crystal & space group & case & theory & remark & result \\
\hline
4H-SiC & P63mc & Au on Si's site, on the hexagonal site of Si, net spin 3 μB at charge 0 and 2 μB at charge -1 & DD-r2SCAN & such values missed their lab check & PL band width W(0 K) for electron capture by the 0 state 0.31 eV; emission linewidth at 0 K for hole capture by the -1 charge state 0.31 eV \\
monoclinic HfO₂ & - & Cu interstitial, overall spin moment 0 μB when the defect charge is +1, 1 μB when it is 0 & HISS & one charge is never the lowest (negative U); the host also self-traps holes; such values missed their lab check & emission linewidth at 0 K for hole capture by the 0 charge state 0.56 eV \\
diamond cubic Si & Fd3̄m, no. 227 & Pd substitutional, overall spin moment 1 μB when the defect charge is +1, 0 μB when it is 0 & DD-r2SCAN & the spin is unsure; such values missed their lab check & emission linewidth at 0 K for hole capture by the 0 charge state 0.11 eV \\
alpha-GaN & - & Ge at the N position, overall spin moment 1 μB when the defect charge is 0, 0 μB when it is -1 & HSE06 hybrid DFT & such values missed their lab check & PL band width W(0 K) for electron capture by the 0 state 0.40 eV; emission linewidth at 0 K for hole capture by the -1 charge state 0.38 eV \\